First-principles data

## amorphous phase of InGaZnO4 (270 K/ps quench), In atom (bonded to 6 O; to 4 O without the defect; 3.00 Å from the defect) at interstitial H (charge +1; as a hydroxyl; nearest metals Zn at 2.4 Å, Zn at 2.6 Å, In at 2.7 Å, Ga at 3.0 Å and In at 3.0 Å)
HSE06 on r2SCAN geometries results
remark: such values missed their lab check, which had only other elements; a learned potential made the glass; includes a lasting rearrangement of the glass
¹¹⁵In NQCC (C_Q): -250 MHz